- YAl₄N₅ [No. 71]: SevenNet-l3i5+D3(BJ) (machine-learned potential) average volume per atom 10 A^3/atom
- rhombohedral Bi2Se3 [R-3m]: PBE+D3 calculated E_gap (HOMO-LUMO) 0.147 eV
- PbZrS₂F₂, neutral Pb-on-Zr antisite defect in a sheet, 24-atom cell: DFT (PBEsol) z_max − z_min of the atomic positions 6.105 Å, average outward displacement of the defect's nearest neighbors 0.542 Å, maximum displacement of a host atom from its unrelaxed position 1.882 Å
- manganese sulfide [No. 36], neutral Mn self-interstitial, 32-atom cell: DFT (PBE) maximum displacement of a host atom from its unrelaxed position 0.121 Å
- monoclinic zirconia, (010) facet, 5.2 Å film: DFT (PBE) (remark: doubtful: it includes the strain energy of another functional's geometry) E_surf 2.2 J/m² [experiment: ZrO2 (monoclinic, P21/c): mean surface energy = 1.9 J/m² (surface enthalpy, derived from experimental data)]
- Li₆VCl₈ [No. 225], neutral Li vacancy defect, 30-atom cell: DFT (PBE) net spin magnetisation per cell 5 Bohr magnetons, largest atomic spin magnetic moment 2.642 Bohr magnetons
- SnSSe [P3m1], neutral Sn vacancy (next to 6 Se), 24-atom cell, from the pure elements: PBE+D3(BJ) formation enthalpy 2.9 eV
- FeCu₄Al₅ [No. 123]: PET-OMat-S (machine-learned potential) bulk elastic modulus 128 GPa
- Ga6P5As [P3m1], Ge substituting for P (site 5 of 5), 5% Ge: DFT (PBEsol) (remark: doubtful: the moment doesn't fit the electron count, so bands are partly filled on this k-mesh) net spin magnetisation per cell 0.549 Bohr magnetons, largest atomic spin magnetic moment 0.054 Bohr magnetons
- ScInGa2O6 [R3]: HSE06 hybrid DFT calculated largest E_g near the Fermi energy 4.528 eV, calculated E_gap (HOMO-LUMO) 4.528 eV
- Cu3Au-type Ni₃In, neutral interstitial N, 32-atom cell, Ni-rich: DFT (PBE) formation enthalpy -0.7 eV
- ReNi₂In [No. 225]: r2SCAN meta-GGA net magnetization 0.5 Bohr magnetons per atom
- ordered Cd₀.₅Hg₀.₅S [No. 156]: r2SCAN meta-GGA (remark: doubtful: it includes the strain energy of another functional's geometry) ΔH_f -0.5 eV/atom
- YB6 [Pm-3m], Lu substituting for Y, 1 in 8: DFT (PBEsol) substitution energy 0.8 eV
- BiSb3Se3Te3 [Cm], sheet, 2 layers: PET-MAD-S 1.6+D3(BJ) (machine-learned potential) cleaving energy 0.3 J/m²
- CsKSnCl₆ [No. 216]: PBE+D3 (remark: doubtful) harmonic mean of the directional hole effective masses 1.560 m₀